formula & symmetry & method & result \\
\hline
Ca2YAl & P4mm & r2SCAN & maximum ρλ over the transport axes 33.4 ×10⁻¹⁶ Ω m² \\
Rb$_{2}$BaPu$_{2}$O$_{7}$ & #139 & HSE06 & calculated bandgap 2.5 eV \\
Ho3Co2Ge4 & C2/m & r2SCAN & ω$_{p}$ 2.24 eV; square root of the mean-square Fermi velocity 2.78 ×10⁵ m/s; electrical resistivity times electron MFP 30.1 ×10⁻¹⁶ Ω m²; minimum plasma frequency 1.74 eV; largest principal value of ω$_{p}$ 2.58 eV; ρλ along the most favorable axis 23.6 ×10⁻¹⁶ Ω m² \\
BaFe$_{4}$B$_{4}$ & #86 & r2SCAN & Ba 5p orbital occupancy per atom 5.9; occupied Ba 5p band centre relative to E$_{F}$ -12.52 eV; Fe 3d orbital occupancy per atom 6.7; occupied Fe 3d band centre relative to E$_{F}$ -2.60 eV; B 2p orbital occupancy per atom 2.8; occupied B 2p band centre relative to E$_{F}$ -3.60 eV \\